Simulation summary

We ran DFT-PBE on ordered SnS0.25Se0.75 (space group P4/mmm) and found that its lowest q = 0 optical phonon frequency ν_opt (minus sign if imaginary) is -70.70 cm^-1.
When CuAlTe2 (space group P3m1) (under biaxial strain of -3% in the (0001) plane, other dimensions fixed) is calculated with AM05, the lowest q = 0 optical phonon frequency ν_opt (minus sign if imaginary) is 28.51 cm^-1.
When ordered Ta0.5Nb0.5C (space group Imm2) is calculated with SevenNet-0 (machine-learned potential), the lowest q = 0 optical phonon frequency ν_opt (minus sign if imaginary) is 140.8 cm^-1.
When AgIn (space group P4/mmm) is calculated with DFT-PBE, the lowest q = 0 optical phonon frequency ν_opt (minus sign if imaginary) is 78.05 cm^-1.